Computed values

At the HSE06 hybrid DFT level, cubic Au3N (trigold nitride) (Pm-3m, no. 221) shows a formation energy of 0.87 eV/atom.

According to HSE06 hybrid DFT, rhombohedral Pb3ZnS3Se (R3m, no. 160) has a formation energy of -0.53 eV/atom.

According to PBEsol+SOC, tetragonal SnAg2Mg (P4/mmm, no. 123) has a formation energy of -0.15 eV/atom.

According to DFT (PBEsol), NiPt3Co4 (C222) has a formation energy of -0.04 eV/atom.

At the PET-MAD-S 1.6 (machine-learned potential) level, Sc5Ga3N8 (P4mm) shows a formation energy of -1.43 eV/atom.

At the optB86b-vdW level, orthorhombic Sn2Cu5Au (Amm2, no. 38) (remark: doubtful: it includes the strain energy of another functional's geometry) shows a formation energy of 0.00 eV/atom.

At the DFT (PBEsol) level, orthorhombic ZnAuCsSe2 (Cmme, no. 67) shows a formation energy of -0.72 eV/atom.

According to SevenNet-0 (machine-learned potential), Zn6S5O (Pm) has a formation energy of -0.86 eV/atom.